Computed values

CaZrN2 in #166
functional: HSE06
lattice contribution to the a-axis thermal conductivity at 300 K (HSE06 + BTE): 15.27 W/m·K
κph,b (300 K, HSE06 BTE): 15.27 W/m·K
lattice thermal cond. κ_latt ∥ c (T = 300 K, HSE06, Boltzmann eq.): 8.91 W/m·K
phonon MFP at 50% of cumulative κL at 300 K from the HSE06 Boltzmann transport equation: 20.9 nm
Tr(κL)/3 of the isotope-pure crystal at 300 K from the phonon Boltzmann equation with HSE06: 13.48 W/m·K
fraction of the scattering of heat-carrying phonons arising from four-phonon (4ph) processes in an HSE06 Boltzmann transport calculation at 300 K: 8.1 %

magnesium zirconate in #161
functional: r2SCAN
formation enthalpy: -3.4 eV/atom